We ran r²SCAN on Ta₂O₅ in #8 ([100]–[010] shear strain: +3%) and found that its electron effective mass m* is 2.29 m₀.

We ran AM05 on HfSnGe2O8 in I-4 and found that its electron effective mass m* is 0.25 m₀.

We ran PBE on InSc3Al2N6 in P3m1 and found that its electron effective mass m* is 0.30 m₀.

When WMo₃S₆Se₂ in #8 (external pressure of 6 GPa) is calculated with r²SCAN+rVV10 (remark: doubtful), the electron effective mass m* is 0.49 m₀.

When AuCuAl₂O₄ in #187 is calculated with LAK, the electron effective mass m* is 0.73 m₀.

When AlGa₃P₄ in #215 (under biaxial strain of +2.4% in the (001) plane, other dimensions fixed) is calculated with PBEsol, the electron effective mass m* is 0.31 m₀.

When Ge2SSe in P21/m (+1.5% shear strain between [100] and [010]) is calculated with rev-vdW-DF2 (remark: doubtful), the electron effective mass m* is 0.25 m₀.

We ran WC on ClF₃ in #36 (remark: doubtful) and found that its electron effective mass m* is 4.34 m₀.